Calculations on hexagonal yttrium nickel boride YNi4B (#191) (under 10 GPa) with DFT-r2SCAN yield a change in volume of -5.051 %.

With DFT-PBEsol, we obtain for monoclinic barium yttrium carbide Ba5YC6 (#12) (under 1 GPa) a change in volume of -2.004 %.